{"formula": "bixbyite indium sesquioxide", "case": "nitrogen-nitrogen pair (NO–NO), charge +1, spin 1/2, about C2 symmetry, nucleus: In with 4 O at 2.12 to 2.16 Å and 2 N at 2.22 Å, 2.22 Å from the atom with the most spin", "xc": "r2SCAN on HSE06 geometries", "remark": "the isotropic part lacks core polarization", "isotropic ¹¹⁵In hyperfine coupling a [MHz]": -419, "axial ¹¹⁵In hyperfine coupling b (A∥ = a + 2b) [MHz]": 23.3}
{"formula": "indium gallium zinc oxide (InGaZnO4)", "sg": "P2/m", "case": "chromium-on-gallium substitution (CrGa), Ga and Zn ordered in rows, charge +1, spin 1, about Cs symmetry, nucleus: In with 6 O at 2.16 to 2.27 Å, 3.61 Å from the atom with the most spin", "xc": "r2SCAN on HSE06 geometries", "remark": "the isotropic part lacks core polarization", "isotropic ¹¹⁵In hyperfine coupling a [MHz]": 22.9, "axial ¹¹⁵In hyperfine coupling b (A∥ = a + 2b) [MHz]": 1.39}